| compound | space group | case | functional | remark | result |
|---|---|---|---|---|---|
| LaPdHg | No. 189 | (10-10) slab, 6.7-Å-thick slab | PBEsol | doubtful | electronic DOS in a window of about ±0.2 eV centered on the Fermi energy 0.727 states/eV per atom |
| Zr5InPb3 | No. 193 | tin at the indium position, 1 of 4 replaced | HSE06 | - | electronic DOS in a window of about ±0.4 eV centered on the Fermi energy 0.493 states/eV per atom |
| Hf3Pt2PdZnIn2 | No. 38 | (010) slab, 6.4-Å-thick slab | r2SCAN | - | surface energy 1.77 J/m² |
| Nb2Ru | No. 164 | (11-20) slab, 6.7-Å-thick slab | PBEsol | - | surface energy 2.65 J/m² |